Simulation summary

Q: What does LDA give for YSc2In2N5 in I4/mmm, #139?
A: The calculated smallest direct gap is 0.407 eV.

Task: estimate the MS0 result for PoSe3 in Im-3m, #229 (biaxial ε_∥ = +0.75%, (001) plane).
Answer: density of states within about 0.2 eV of the Fermi level 0.563 states/eV per atom, mean Fermi velocity 12.82 10⁵ m/s, energy relative to the unstrained cell 0.646 meV/atom and mean in-plane stress, positive in tension 0.897 GPa

Task: estimate the PBEsol result for a two-dimensional (2D) nanosheet of Sn2SeTe (both in-plane lattice constants changed by +1%).
Answer: hole mass (harmonic mean over directions) 0.111 m_e, energy relative to the unstrained cell 1.742 meV/atom and mean in-plane stress, positive in tension 0.569 N/m

Task: estimate the vdW-DF-C09 result for Mo2IrCo2Pt3 in Pmm2, #25.
Answer: density of states within about 0.2 eV of the Fermi level 1.104 states/eV per atom, spin polarisation near the Fermi level -11.95 % and largest spin moment on one atom 1.556 μB